Calculated properties

At the hybrid DFT (HSE06) level, a complex of substitutional tin and substitutional nitrogen in diamond cubic silicon (charge 0, spin 1/2, about C3v symmetry, nucleus: Si with 4 Si at 2.35 to 2.37 Å, 7.63 Å from the atom with the most spin, mean of 3 alike) shows a spin density integrated over the atom's Voronoi cell of 0.005 electrons, a PAW-sphere s spin population of the atom of 0.001 electrons and a PAW-sphere p spin population of the atom of 0.001 electrons.